DFT results

- R-3m Bi2Te2S(0001) deposited on R-3m KPrO2(10-14), coincidence cell 2: r2SCAN+rVV10 ideal work of separation 0.337 J/m², closest atomic contact across the interface 3.03 Å, interface dipole 0.895 eV
- ZrO2 covered by AlCu: r2SCAN meta-GGA (remark: a learned potential made the glass; this method failed a lab check: effective work function on HfO₂) effective work function (EWF) 3.70 eV
- Fm-3m Pt(111) deposited on P-421m AgYTe2(001), coincidence cell 2: r2SCAN+rVV10 closest atomic contact across the interface 2.63 Å, interface dipole 1.52 eV
- P63/mmc Re(10-10) deposited on C2/c ZnSiO3(100): r2SCAN+rVV10 (remark: this method failed a lab check: work of separation) ideal work of separation 1.60 J/m²
- double perovskite Gd2ZnTiO6: r2SCAN meta-GGA minimum matching area on Ge(001) within 2% lattice mismatch 129 Å², misfit strain for the best simple lattice match to Ge(001) 4.5 %
- P63/mmc MoS2(0001) on Pm-3m SrTiO3(100), fit 2: r2SCAN+rVV10 with HSE06 band edges barrier height for holes going from MoS2 to SrTiO3 1.34 eV, barrier height for electrons going from SrTiO3 to MoS2 -0.548 eV
- Fm-3m Li2O(111) deposited on P63/mmc BN(0001): r2SCAN+rVV10 ideal work of separation 0.309 J/m², closest atomic contact across the interface 2.70 Å, interface dipole 0.172 eV
- amorphous Ga2Zr2O7 on 4H-SiC: r2SCAN with hybrid band edges (remark: a learned potential made the glass) barrier height for holes going from 4H-SiC to Ga2Zr2O7 2.28 eV
- P212121 GeF2(100)/Pnma NdRhO3(100) junction: r2SCAN+rVV10 with HSE06 band edges (remark: 4f levels left out) barrier height for holes going from GeF2 to NdRhO3 -0.723 eV, barrier height for electrons going from NdRhO3 to GeF2 2.16 eV
- Pm-3m Ca3SnO(110) deposited on R-3m KLuS2(10-14): r2SCAN+rVV10 ideal work of separation 0.548 J/m², closest atomic contact across the interface 2.71 Å, interface dipole 0.0639 eV
- Fm-3m CaSe(100) deposited on R3c BaB2O4(11-20): r2SCAN+rVV10 ideal work of separation 0.628 J/m², closest atomic contact across the interface 2.18 Å, interface dipole 1.49 eV
- P4/mmm MnPt(110) deposited on Fd-3m La2Zr2O7(110): r2SCAN+rVV10 closest atomic contact across the interface 1.95 Å, interface dipole 1.67 eV
- Pm-3m HoHg(110) deposited on P21/c SrNb2O6(101): r2SCAN+rVV10 (remark: this method failed a lab check: work of separation) ideal work of separation 2.16 J/m²
- TiTe2/single-layer MoSSe (S side down) junction: r2SCAN+rVV10 unrelaxed interfacial cleavage energy 0.277 J/m², interlayer distance 3.51 Å, contact work function 5.03 eV, vacuum level change (sheet-covered minus bare surface) -0.700 eV
- Pnma SrNbO3(101)/Pm-3m UO3(100), coincidence cell 3: r2SCAN+rVV10 with HSE06 band edges (remark: this method failed a lab check: a barrier's change between two metals on one substrate) Schottky barrier Φn 0.343 eV, Schottky barrier Φp 1.99 eV
- Pm-3m AuZn(100)/Fm-3m CaO(100), coincidence cell 2: r2SCAN+rVV10 with HSE06 band edges (remark: this method failed a lab check: a barrier's change between two metals on one substrate) Schottky barrier Φn 1.42 eV, Schottky barrier Φp 3.89 eV
- ZrO2 covered by Ni3V: r2SCAN meta-GGA (remark: a learned potential made the glass) workfunction of the detached gate metal 4.39 eV, work of separation with slabs frozen at the interface geometry 2.25 J/m²
- Im-3m Ta(100) deposited on P4/ncc Sr3SiO5(101): r2SCAN+rVV10 closest atomic contact across the interface 1.95 Å, interface dipole 2.36 eV
- Cmcm InBr(010)/Fd-3m Si(110) junction, coincidence cell 3: r2SCAN+rVV10 with HSE06 band edges barrier height for holes going from InBr to Si -0.384 eV, barrier height for electrons going from Si to InBr -0.193 eV
- Fm-3m Ca(110) deposited on C2/m Al2O3(100): r2SCAN+rVV10 closest atomic contact across the interface 2.47 Å, interface dipole 0.581 eV
- AlGaSb2(110) contacted by Mo: r2SCAN meta-GGA interfacial energy per unit area (γ_int) 0.827 J/m²
- SiGe(110) contacted by WGe2: r2SCAN with HSE06 band edges Schottky barrier Φn 0.727 eV, Schottky barrier Φp 0.308 eV
- Pm-3m RuAl(110) on Pnma Cr3C(010): r2SCAN+rVV10 ideal work of separation 5.39 J/m², closest atomic contact across the interface 2.21 Å, contact potential difference 0.0873 eV
- In0.0625Al0.0625Ga0.875As/GaAs on GaAs(001): HSE06 with spin–orbit coupling barrier height for electrons going from In0.0625Al0.0625Ga0.875As to GaAs 0.0446 eV, barrier height for holes going from In0.0625Al0.0625Ga0.875As to GaAs -0.00412 eV, calculated band gap Eg of In0.0625Al0.0625Ga0.875As 1.26 eV, calculated band gap Eg of GaAs 1.30 eV